Computed values

Ba₂MoO₄ (space group I4/mmm, #139), (001)-oriented surface by the study of adsorption in HSE06+D4 (starting from r²SCAN's structures) -> CO adsorption energy (HSE06+D4) -0.86 eV
CsO₃Pa (space group Pm-3m, #221), (100)-oriented surface by the study of adsorption in HSE06+D4 (starting from r²SCAN's structures) -> CO adsorption energy (HSE06+D4) -0.46 eV
AgHgS (space group C2/m, #12), (201)-oriented surface by the study of adsorption in HSE06+D4 (starting from r²SCAN's structures) -> CO adsorption energy (HSE06+D4) -0.22 eV
BaLa₂S₅Zn (space group I4/mcm, #140), (112)-oriented surface by the study of adsorption in HSE06+D4 (starting from r²SCAN's structures) -> CO adsorption energy (HSE06+D4) -0.48 eV
AsPSnZn (space group I2₁2₁2₁, #24), (110)-oriented surface, slab: large by the study of adsorption in HSE06+D4 (starting from r²SCAN's structures) -> CO adsorption energy (HSE06+D4) -1.11 eV
Cl₆Cs₂Mn (space group Fm-3m, #225), (111)-oriented surface by the study of adsorption in HSE06+D4 (starting from r²SCAN's structures) -> CO adsorption energy (HSE06+D4) -0.16 eV
CuPt-ordered GaAlAs2 (space group R3m), (11-20) surface by the study of adsorption in HSE06+D4 (starting from r²SCAN's structures) -> CO adsorption energy (HSE06+D4) -0.69 eV, NH₃ adsorption energy (HSE06+D4) -1.74 eV, HSE06-D4 relative adsorption energy ΔΔE_ads(CO − NH₃) 1.05 eV
Hg₂MgTe₃ (space group Cc, #9), (010)-oriented surface by the study of adsorption in HSE06+D4 (starting from r²SCAN+rVV10's structures) -> CO adsorption energy (HSE06+D4) -0.51 eV
ScHf6N8 (space group Fm-3m), (100) surface by the study of adsorption in HSE06+D4 (starting from r²SCAN's structures) -> CO adsorption energy (HSE06+D4) -1.66 eV
osmium disilicide (space group Cmce, #64), (110)-oriented surface by the study of adsorption in HSE06+D4 (starting from r²SCAN+rVV10's structures) -> CO adsorption energy (HSE06+D4) -1.87 eV
AgMg2GaS4 (space group Pmn21), (110) surface, slab: large by the study of adsorption in HSE06+D4 (starting from r²SCAN's structures) -> CO adsorption energy (HSE06+D4) -0.62 eV
LiS₂Tb (space group R-3m, #166), (0001)-oriented surface by the study of adsorption in HSE06+D4 (starting from r²SCAN+rVV10's structures) -> CO adsorption energy (HSE06+D4) -0.34 eV
Ag2ZnSnTe4 (space group I-4), (100) surface by the study of adsorption in HSE06+D4 (starting from r²SCAN+rVV10's structures) -> CO adsorption energy (HSE06+D4) -0.48 eV
PtRu₂ (space group R-3m, #166), (0001)-oriented surface by the study of adsorption in HSE06+D4 (starting from r²SCAN's structures) -> CO adsorption energy (HSE06+D4) -1.652 eV
CuPtZn₂ (space group Pmmn, #59), (001)-oriented surface by the study of adsorption in HSE06+D4 (starting from r²SCAN's structures) -> CO adsorption energy (HSE06+D4) -0.98 eV
BaSrTi2O6 (space group I4mm), (100) surface by the study of adsorption in HSE06+D4 (starting from r²SCAN's structures) -> CO adsorption energy (HSE06+D4) -0.45 eV
SrAg2GeS4 (space group I222), (010) surface by the study of adsorption in HSE06+D4 (starting from r²SCAN's structures) -> CO adsorption energy (HSE06+D4) -0.39 eV
IrNiSi (space group F-43m, #216), (111)-oriented surface by the study of adsorption in HSE06+D4 (starting from r²SCAN's structures) -> CO adsorption energy (HSE06+D4) -2.04 eV
C₃CsMnN₃S₃ (space group P2₁/c, #14), (010)-oriented surface by the study of adsorption in HSE06+D4 (starting from r²SCAN+rVV10's structures) -> CO adsorption energy (HSE06+D4) -0.15 eV
wurtzite ZnO (space group P63mc), (10-10) surface by the study of adsorption in HSE06+D4 (starting from r²SCAN's structures) -> CO adsorption energy (HSE06+D4) -0.48 eV
GaGeMo (space group P3₂12, #153), (2-1-11)-oriented surface by the study of adsorption in HSE06+D4 (starting from r²SCAN's structures) -> CO adsorption energy (HSE06+D4) -2.23 eV
copper tantalum telluride (space group P-43m, #215), (100)-oriented surface by the study of adsorption in HSE06+D4 (starting from r²SCAN+rVV10's structures) -> CO adsorption energy (HSE06+D4) -1.25 eV
La₂OSn (space group P4/nmm, #129), (001)-oriented surface by the study of adsorption in HSE06+D4 (starting from r²SCAN's structures) -> CO adsorption energy (HSE06+D4) -0.61 eV